Simulation summary

With RPBE, we obtain for Ta at the Σ5 (210)[001] symmetric tilt grain boundary in fcc Cu (one solute atom per 0.86 nm²) (remark: the same calculation in r2SCAN missed its lab check) a segregation energy at the most stable site, relative to a substitutional site in bulk Cu (negative = favorable segregation) of -0.39 eV.